Calculated properties

DFT-r2SCAN predicts that a (111)-cut slab of GaMg₃ (around 12 angstroms thick, outermost gallium swapped out for indium) has a calculated band gap E_g of 0.00 eV.
DFT-HSE06 predicts that tetragonal indium bismuthide (101) in P4/nmm, no. 129 (13.8 Å thick film) has a calculated band gap E_g of 0.00 eV.